First-principles data

formula  symmetry  case  method  remark  result  experiment
Na2SO4·H2O  P21  -  r2SCAN  -  theoretical density 2.01 g/cm^3; formation energy with respect to competing phases 32 meV atom⁻¹; E_coh 4.06 eV atom⁻¹  -
trigonal InAlMoO6  P321  -  r2SCAN+U  -  E_f -2.3 eV atom⁻¹  -
tetragonal BeCrO4  I-4  -  r2SCAN  -  electron band mass 5.65 m0  -
cubic Mg5Pd4As3  P-43m  -  r2SCAN  -  smallest principal value of ħω_p 3.46 eV; solar absorption efficiency of a flat surface 41 %; plasmonic FOM (−Re ε/Im ε) at 633 nm 0.90; power reflection coefficient at 633 nm 68 %; luminous transmittance in daylight (10 nm film) 47 %  -
tetragonal Mg2TiO4  -  -  r2SCAN  -  static dielectric constant ε0 15  Mg2TiO4 (Fd-3m): static permittivity = 14.51 (ceramic, microwave frequency)
tetragonal Li5Al3Si2P2  I-4m2  -  a calculation of effective masses (r2SCAN on HSE06's structure, without spin-orbit coupling)  -  smallest principal effective mass of holes 0.36 m0; largest principal effective mass of holes 0.61 m0; separation ΔE between the top valence band and the next lower band at the hole band edge 0.00 eV; smallest splitting between the lowest and next conduction bands near the conduction band minimum 0.04 eV; minimum splitting between the top two valence bands near the VBM 0.00 eV; splitting between the spin-up and spin-down conduction band minima 0.00 eV  -
monoclinic YAsS  C2/m  -  r2SCAN  -  E_f -1.8 eV atom⁻¹  -
orthorhombic MgNiAs  Pnma  -  r2SCAN  -  width of the photon-energy range with indefinite permittivity 0.00 eV; chroma in the L*a*b* color space 6; lightness L* 69; CIELAB a* -3; b* value -5; smallest principal value of ħω_p 2.39 eV  -
SrAg2GeSe4  I222  -  HSE06  -  computed E_gap 0.7 eV  -
trigonal Sn2TaF9  P-3m1  -  HSE06  without LO-TO splitting  highest-frequency Γ mode without LO–TO splitting 695 cm-1  -
rhombohedral Cs4BrF2  R-3m  -  r2SCAN+rVV10  -  theoretical density 3.85 g/cm^3; formation energy with respect to competing phases 72 meV atom⁻¹; E_coh 3.09 eV atom⁻¹; D(EF) 0.16 per eV per atom  -
triclinic Ti2Mo3Si3  P1  -  r2SCAN+rVV10  -  cell volume per atom 14 A^3/atom  -
tetragonal Li4PdH4  P4/nmm  -  r2SCAN  -  E_f -0.5 eV atom⁻¹  -
rhombohedral MgGa2As2S4  R-3m  -  optB86b-vdW  -  computed E_gap 0.0 eV  -
orthorhombic V3GeN  Cmcm  -  r2SCAN, from the Fermi surface  -  mean plasma frequency 3.50 eV  -
Cd2SiO4  Fd-3m  temperature: 300, carriers: electrons, doping: 19  AMSET in r2SCAN with spin-orbit coupling  -  AMSET thermopower at n = 10¹⁹ cm⁻³ and T = 300 K -133 μV K⁻¹  -